Q: What does LDA give for a neutral missing Sn atom (V<sub>Sn</sub>) in La<sub>4</sub>SnSbSe<sub>2</sub> in P2/m (relative to the pure elements, supercell of 32 atoms) (remark: doubtful: it includes the strain energy of another functional's geometry)?
A: The ΔE<sub>f</sub> is 2.6 eV.

Task: estimate the r2SCAN result for a neutral missing O atom (V<sub>O</sub>) in SrCu<sub>3</sub>O<sub>4</sub> in P4/mmm (relative to the pure elements, supercell of 32 atoms) (remark: doubtful).
Answer: ΔE<sub>f</sub> 2.4 eV

Q: What does HSE06 give for a neutral missing S atom (V<sub>S</sub>) (next to 3 Cd and 1 Mg) in Mg<sub>2</sub>Cd<sub>3</sub>HgS<sub>6</sub> in Cm (relative to the pure elements, supercell of 36 atoms)?
A: The ΔE<sub>f</sub> is 3.0 eV.

Task: estimate the HSE06 result for a neutral Zr interstitial (Zr<sub>i</sub>) in Zr<sub>6</sub>IrSb<sub>2</sub> in P31m (relative to the pure elements, supercell of 27 atoms) (remark: doubtful: it includes the strain energy of another functional's geometry).
Answer: ΔE<sub>f</sub> 5.1 eV

Task: estimate the MACE-MPA-0 (machine-learned potential) result for a neutral Co vacancy (next to 5 Ag, 2 Co and 5 Cu) in Co2Ag3Cu2 in Cm (35-atom cell, from the pure elements).
Answer: ΔE<sub>f</sub> -0.2 eV

Task: estimate the MACE-MPA-0 (machine-learned potential) result for a neutral Al vacancy (14-fold site) in ScFe4Al8 in I4/mmm (26-atom cell, from the pure elements).
Answer: ΔE<sub>f</sub> 2.0 eV

Task: estimate the LDA result for a neutral Te vacancy (site 1 of 4) in TiMo2Se2Te4 in P3m1 (36-atom cell, from the pure elements) (remark: doubtful: it includes the strain energy of another functional's geometry).
Answer: ΔE<sub>f</sub> 3.0 eV

Q: What does PET-OMat-S (machine-learned potential) give for a neutral S vacancy (site 1 of 3) in Pt4S3Te5 in P3m1 (36-atom cell, from the pure elements) (remark: doubtful: it includes the strain energy of another functional's geometry)?
A: The ΔE<sub>f</sub> is 1.2 eV.

Q: What does PBEsol give for a neutral Mg antisite on the Cu site (Mg<sub>Cu</sub>) in MgIrCu<sub>2</sub> in P4/mmm (relative to the pure elements, supercell of 32 atoms)?
A: The ΔE<sub>f</sub> is -0.1 eV.

Task: estimate the r²SCAN+rVV10 result for a neutral missing Zr atom (V<sub>Zr</sub>) (12-fold site) in Zr<sub>3</sub>Co<sub>4</sub>Ge<sub>2</sub>Si<sub>2</sub> in Immm (relative to the pure elements, supercell of 33 atoms).
Answer: ΔE<sub>f</sub> 4.7 eV

Q: What does r2SCAN give for a neutral Mn antisite on the Ga site (Mn<sub>Ga</sub>) in MnRuNiGa in F-43m (relative to the pure elements, supercell of 32 atoms)?
A: The ΔE<sub>f</sub> is 0.7 eV.

Task: estimate the PBEsol result for a neutral Ga antisite on the Sc site (Ga<sub>Sc</sub>) (site 3 of 4) in Sc<sub>7</sub>GaN<sub>8</sub> in C2/m (relative to the pure elements, supercell of 32 atoms).
Answer: ΔE<sub>f</sub> 4.3 eV

Task: estimate the r²SCAN-L result for a neutral missing O atom (V<sub>O</sub>) (next to 2 Cd and 4 Mg) in MgCdZnO<sub>3</sub> in P2/m (relative to the pure elements, supercell of 24 atoms) (remark: doubtful: it includes the strain energy of another functional's geometry).
Answer: ΔE<sub>f</sub> 4.3 eV

Q: What does MACE-MPA-0 (machine-learned potential) give for a neutral missing Lu atom (V<sub>Lu</sub>) (17-fold site) in Lu<sub>5</sub>Si<sub>3</sub>O in Fmmm (relative to the pure elements, supercell of 36 atoms)?
A: The ΔE<sub>f</sub> is 2.6 eV.

Task: estimate the r2SCAN result for neutral H in an interstitial position (H<sub>i</sub>) in RbScCr<sub>2</sub>O<sub>8</sub> in C2/m (relative to the pure elements, supercell of 48 atoms) (remark: doubtful).
Answer: ΔE<sub>f</sub> -0.2 eV

Task: estimate the LDA result for a neutral Sc vacancy (site 1 of 2) in YSc2In3N6 in P4mm (48-atom cell, from the pure elements) (remark: doubtful: it includes the strain energy of another functional's geometry).
Answer: ΔE<sub>f</sub> 9.7 eV

Task: estimate the r2SCAN result for a neutral O interstitial in CuAl4 in I4/mmm (25-atom cell, Al-rich).
Answer: ΔE<sub>f</sub> -3.6 eV

Q: What does BEEF-vdW give for a neutral missing Cu atom (V<sub>Cu</sub>) (next to 4 Ag, 2 Al and 6 Cu) in Ag<sub>6</sub>Cu<sub>5</sub>Al in Amm2 (relative to the pure elements, supercell of 36 atoms) (remark: doubtful: it includes the strain energy of another functional's geometry)?
A: The ΔE<sub>f</sub> is 0.7 eV.

Q: What does r2SCAN give for a neutral Ge antisite on the Rh site (Ge<sub>Rh</sub>) in SrRhGe<sub>3</sub> in I4mm (relative to the pure elements, supercell of 25 atoms)?
A: The ΔE<sub>f</sub> is 1.9 eV.

Q: What does HSE06 give for a neutral Ni-on-Si antisite in Ni2Si in Pmmn (36-atom cell, Si-rich) (remark: doubtful: it includes the strain energy of another functional's geometry)?
A: The ΔE<sub>f</sub> is 3.8 eV.

Task: estimate the HSE06 result for a neutral Se antisite on the S site (Se<sub>S</sub>) (site 1 of 2) in Cd<sub>4</sub>SSe<sub>3</sub> in Pm (relative to the pure elements, supercell of 32 atoms).
Answer: ΔE<sub>f</sub> 0.0 eV

Task: estimate the HSE06 result for a neutral missing Zn atom (V<sub>Zn</sub>) in Hf<sub>4</sub>ZnN<sub>2</sub> in P2<sub>1</sub>/m (relative to the pure elements, supercell of 28 atoms) (remark: doubtful: it includes the strain energy of another functional's geometry).
Answer: ΔE<sub>f</sub> 1.4 eV

Task: estimate the OFR2 result for a neutral Y-on-Mg antisite in Mg3Y3PtSi2 in P-62m (27-atom cell, from the pure elements) (remark: doubtful: it includes the strain energy of another functional's geometry).
Answer: ΔE<sub>f</sub> 0.3 eV

Task: estimate the WC result for a neutral F interstitial in AlSeO4F in P-1 (28-atom cell, from the pure elements) (remark: doubtful: it includes the strain energy of another functional's geometry).
Answer: ΔE<sub>f</sub> 0.9 eV